Computed values

We ran r²SCAN+rVV10 on the band of the O-H stretch of hydrogen-bonded OH bonded to Si (the lower in wavenumber of 2 such; one mode per cell) at the reacting site before the step O-Ru(C5H5)(CO)2* + H2O → O-Ru(OH)(CO)2* + CpH (earlier: RuCpEt(CO)2 binds at O-H and loses Et as C2H6) on α-cristobalite SiO₂(101) surface with 4.9 single silanol groups per nm² (simulation cell of 1.6 nm²) (remark: such values missed their lab check in r2SCAN+rVV10; rough for a hydrogen-bonded group) and found that its anharmonic frequency (Morse estimate) is 3241 cm-1.

We ran r²SCAN+rVV10 on the band of the O-H stretch of hydrogen-bonded OH bonded to Ga and In (one mode per cell) at the reacting site before the step O-H* + O-AlCl2* → (O)2AlCl* + HCl (earlier: AlCl3 monomer binds at O-H and loses Cl as HCl) on OH-terminated amorphous InGaZnO₄ (6.9 OH nm⁻²) (simulation cell of 1.2 nm²) (remark: such values missed their lab check in r2SCAN+rVV10; one small patch, and a learned potential made the glass; other bonds also changed, which the equation doesn't show; rough for a hydrogen-bonded group) and found that its anharmonic frequency (Morse estimate) is 3078 cm-1.